Calculated properties

| crystal | symmetry | method | result |
|---|---|---|---|
| CaAg3O4 | Pm-3n | r2SCAN meta-GGA | stiffness matrix element C11 200 GPa; stiffness matrix element C12 104 GPa; stiffness matrix element C44 17.2 GPa |
| nickel boride (Ni2B) | C2/m | r2SCAN meta-GGA | stiffness matrix element C11 333 GPa; stiffness matrix element C12 203 GPa; stiffness matrix element C13 152 GPa; stiffness matrix element C22 320 GPa; stiffness matrix element C23 176 GPa; stiffness matrix element C33 398 GPa |
| intermetallic Sc4Co2Ag | R-3m | r2SCAN meta-GGA | stiffness matrix element C11 116 GPa; stiffness matrix element C12 59.9 GPa; stiffness matrix element C13 56.6 GPa; stiffness matrix element C33 112 GPa; stiffness matrix element C44 46.6 GPa; stiffness matrix element C14 15.0 GPa |
| Na5Tb4Si4O16F | I-4 | r2SCAN meta-GGA | stiffness matrix element C11 182 GPa; stiffness matrix element C12 86.2 GPa; stiffness matrix element C13 76.1 GPa; stiffness matrix element C33 215 GPa; stiffness matrix element C44 55.6 GPa; stiffness matrix element C66 48.5 GPa |
| Sc2MgPt2 | Immm | r2SCAN meta-GGA | stiffness matrix element C44 25.8 GPa; stiffness matrix element C55 25.2 GPa; stiffness matrix element C66 43.6 GPa |
| intermetallic Y3Mg2In4 | C2/m | r2SCAN meta-GGA | stiffness matrix element C11 118 GPa; stiffness matrix element C12 36.5 GPa; stiffness matrix element C13 21.0 GPa; stiffness matrix element C22 122 GPa; stiffness matrix element C23 35.1 GPa; stiffness matrix element C33 118 GPa |
| dysprosium tantalum oxide (Dy3TaO7) | C222_1 | r2SCAN meta-GGA | stiffness matrix element C44 109 GPa; stiffness matrix element C55 99.3 GPa; stiffness matrix element C66 80.1 GPa |
| intermetallic SrZn2Sn2 | C2/m | r2SCAN meta-GGA | stiffness matrix element C44 34.3 GPa; stiffness matrix element C55 35.7 GPa; stiffness matrix element C66 43.1 GPa; stiffness matrix element C15 10.7 GPa; stiffness matrix element C25 -4.0 GPa; stiffness matrix element C35 -10.1 GPa |